Calculated properties

Ti₄SiBi₂, slab model of the (101) surface, ca. 9 Å thick, in the ordered crystal's own setting, outermost Ti sites occupied by Hf by DFT (PBEsol) → mean nearest-neighbour distance 2.615 angstrom, thickness t measured between outermost atomic centres 7.771 angstrom, distance from a substituent to the closest unsubstituted atom of the slab 2.571 angstrom
Hf₂CrN₃ in Immm, (010) surface plane, 8.9 Å slab by r2SCAN meta-GGA → mean nearest-neighbour distance 2.143 angstrom, slab thickness d between the centres of the outermost atoms 6.909 angstrom, minimum interatomic distance 2.072 angstrom